DFT results

1. Ta₅W (space group C2/m): r2SCAN theoretical band gap 0.00 eV
2. PrHfPt (space group P4/nmm): r2SCAN incompressibility 99 GPa
3. Hf2MnSi2 (space group P4/mbm): r2SCAN average energy of a set of vacancies 2.48 eV
4. NbWMo (space group Fmm2): r2SCAN magnetic moment 0.00 μ_B/atom
5. BaY₂Se₃ (space group P3̄m1): HSE06 theoretical band gap 0.00 eV
6. LiGdZn2Ge2 (space group P-3m1): r2SCAN (remark: the magnetic order is undecided) magnetic moment 1.17 μ_B/atom
7. ZnAl2Te4 (space group I-4): r²SCAN+rVV10 magnetic moment 0.00 μ_B/atom
8. thortveitite-type manganese(II) pyroarsenate: r²SCAN+U magnetic moment 0.00 μ_B/atom
9. Y₂CdS₄ thiospinel: r2SCAN lowest antisite pair formation energy 1.19 eV
10. AsTeS5 (space group P1): r²SCAN+rVV10 (remark: no self-trapped carrier was found) stabilisation energy of the self-trapped hole relative to the delocalised hole 0.00 eV
11. C5N4 (space group R3c): DD-RSH-CAM theoretical DD-RSH-CAM Eg(min. direct) − Eg(fundamental) 0.05 eV
12. CaSc4Au5 (space group P4/mmm), (110) surface, slab: large: r2SCAN H adsorption energy (r2SCAN) -0.711 eV
13. Mg₆SiO₈ (space group Fm3̄m): DD-RSH-CAM theoretical band gap 8.99 eV
14. Mg2Sn2Sb3P (space group C2): DD-RSH-CAM with spin-orbit coupling theoretical DD-RSH-CAM Eg(min. direct) − Eg(fundamental) 0.00 eV
15. Mn6Fe2Co (space group P21/m): r2SCAN volume per atom 13.0 Å3/atom
16. HgZn3Te4 (space group Pmn21), As on Te's site: the study of a defect (r²SCAN+rVV10, against HSE06's band edges) defect formation energy E_f (EF at midgap, most favorable chemical potentials) 0.28 eV, ΔHf of the defect at EF = E_VBM + Eg/2 on its energetically preferred site, in its most favorable growth limit 0.28 eV
17. eta-carbide-type Zr₄Pd₂O, (110) slab: r2SCAN surface formation energy 1.85 J/m^2
18. MgPd₅Te (space group P4/mmm): r²SCAN, for its lowest face surface energy 1.04 J/m^2, Φ 4.93 eV
19. AgCoF₆ (space group P1̄): r²SCAN+U magnetic moment 0.00 μ_B/atom
20. Sc₅GeTe₅ (space group C2/m): r²SCAN+rVV10 E_surf for the lowest-energy termination of the most easily formed face 0.54 J/m^2, WF of the most easily formed facet in its most stable termination 4.02 eV
21. CuZn₂AlO₄ (space group Fmm2), spin polarization neglected: r2SCAN theoretical density 5.20 g/cm^3, energy of cohesion 4.58 eV atom⁻¹
22. CuGa₃As₂Te₂ (space group Fmm2), (100) slab, against: water: r²SCAN+rVV10 (remark: from the mean of two faces 0.3 eV apart) ionisation energy I at the semilocal level 4.81 eV, EA (semi-local DFT) 4.12 eV
23. Y₄IrSe₃ (space group Cmmm): r²SCAN+rVV10 magnetic moment 0.00 μ_B/atom
24. CdBe₄Te₅ (space group I4̄m2), (101) slab: r²SCAN+rVV10 (remark: may be polar) surface formation energy 0.58 J/m^2